First-principles data

transition-state theory on r2SCAN+rVV10 (no better than guessing on published processes) run on bare Cu(111) versus amorphous HfO2 with 6.7 OH per nm², initial uptake of HfI4 after the inhibitor pyridine (100 Pa; a full layer wherever it stays), precursor at 10 Pa (remark: this method missed its lab check on sticking probabilities; first steps on ideal surfaces, not a film's selectivity; one patch of a glass that a learned potential made; this approach missed its lab check on selectivity; uptake on Cu(111) is rough; uptake on HfO2 may be too high) finished: log10 of the uptake rate ratio of Cu(111) to HfO2 at 350 °C = 0.0